Calculated properties

crystal  symmetry  method  remark  ω_max(Γ) [cm-1]
AcTaO4  Cmc21  r²SCAN  without LO-TO splitting  814
Na2Pb2O3  I213, no. 199  r²SCAN  without LO-TO splitting  546
wurtzite-stannite Ag2ZnGeS4  -  r2SCAN+rVV10  without LO-TO splitting  398
K3AsSe3  P213, no. 198  r2SCAN+rVV10  without LO-TO splitting  250
BaAg2O4  I41/a, no. 88  r²SCAN  without LO-TO splitting  594
Rb2PdI2Br4  I4/mmm  r2SCAN+rVV10  without LO-TO splitting  257
Ra2SrCl6  P-3m1, no. 164  r2SCAN+rVV10  without LO-TO splitting  196
TlAgZnTe2  I-4m2, no. 119  r2SCAN+rVV10  without LO-TO splitting  150